First-principles data

Within r²SCAN+rVV10, Cmcm Zr3AlN(001) on R-3m MgCN2(01-12) (remark: this method failed a lab check: work of separation) is found to have an interfacial work of separation of 1.14 J m⁻².
Within r²SCAN+rVV10, an Ag (111) (Fm3̄m)/MnS (100) (Fm3̄m) junction is found to have a minimum atom–atom distance between film and substrate of 2.77 Å and an interfacial dipole energy of 0.581 eV.
Within HSE06 with r²SCAN's spin-orbit shift, LaOCl on ZrS3 is found to have a theoretical E_g(bottom layer) of 2.01 eV and a theoretical E_g(top layer) of 5.90 eV.
Hf₄Pd (I4/mmm) was studied in DFT-r2SCAN, where its shear elastic modulus equals 49 GPa and its modulus of elasticity in tension equals 128 GPa.
the WSSe/MoSe₂ vdW heterojunction was studied in r²SCAN+rVV10 with HSE06 band edges, where its band offset CBM(top layer) − CBM(bottom layer) equals 0.492 eV.
Within r²SCAN+rVV10, an YSe (100) (Fm3̄m)/Cu₂ZnSiS₄ (010) (Pmn2₁) junction is found to have a minimum atom–atom distance between film and substrate of 2.52 Å and an interfacial dipole energy of -0.863 eV.
Within r²SCAN+rVV10 with HSE06 band edges, In₂O₃ (100) (Ia3̄) with a Lu₂Ti₂O₇ (100) (Fd3̄m) overlayer is found to have a band offset VBM(film) − VBM(substrate) of 0.867 eV and a band offset CBM(film) − CBM(substrate) of 2.54 eV.
AlGaAs₂ (110) contacted by HfB₂ was studied in r²SCAN with HSE06 band edges (remark: this method failed a lab check: a barrier's change between two contacts on one III–V crystal; this method failed a lab check: a barrier's change between two nitrides or other such compounds on Si or Ge), where its Schottky barrier Φ_n equals 0.623 eV and its Schottky barrier Φ_p equals 1.12 eV.